* elementary step cyclo[C(CHCH2)CHCHCHCH]* + O* -> cyclo[C(CHCH)CHCHCHCH]* + OH* on the Ru(0001) surface: optB88-vdW//rev-vdW-DF2 (remark: not checked against measurements) ΔE_r (each adsorbed species calculated separately) 0.60 eV
* the reaction Mo((CH3)3CN)* → Mo* + (CH3)3CN* on Mo(110) precovered with 10.7 O per nm², 1.12 nm² cell: r2SCAN+rVV10//rev-vdW-DF2 (remark: this method puts whole depositions too far uphill; the layer rearranges into a higher form than its reference, and a lower one may exist; the layer has a lower arrangement that the search missed) ΔE_r (each adsorbed species calculated separately) -0.45 eV